Calculated properties

- Ga2O3 (amorphous), Ga atom (neighbours O at 1.91, 1.91, 1.93, 1.94 and 2.21 Å; nearest metal Ga at 2.96 Å; 3.76 Å from the defect) at an O vacancy (charge +1; the missing O was bonded to 3 Ga; nearest metals Ga at 1.6 Å, Ga at 1.9 Å, Ga at 2.3 Å, Ga at 3.0 Å and Ga at 3.7 Å): LAK on r²SCAN geometries (remark: not checked against measurements; a learned potential made the glass; the isotropic part lacks core polarization; this form is never the stable one in HSE06) ⁶⁹Ga isotropic hyperfine coupling constant 61.6 MHz, principal value of A(⁶⁹Ga) with the smallest magnitude 58.6 MHz, gallium-69 principal hyperfine parameter A of intermediate magnitude 58.8 MHz, ⁶⁹Ga hyperfine coupling Azz (largest-magnitude principal value) 67.4 MHz